Simulation summary

## β-cristobalite silicon(IV) oxide (#122), (110)-oriented surface, 12.5 Å film
PBE results
ionization potential: 8.2 eV
experiment: SiO2 (amorphous): ionisation energy = 9.4 eV

## MgZn3O4 (R3m), (11-20) surface, 6.4 Å film
HSEsol results
ionization potential: 6.8 eV

## rhombohedral Al2CTe (#160), (11-20)-oriented surface, 3.6 Å film
WC results
ionization potential: 4.9 eV

## rhombohedral ordered Sn0.5Ge0.25Si0.25 (#160), (11-20)-oriented surface, 8.6 Å film, hydrogen-capped
PBE results
ionization potential: 4.5 eV